DFT results

Task: estimate the GGA-PBEsol result for Cd2TeS (P-4m2, #115).
Answer: V/N 29.2 A^3/atom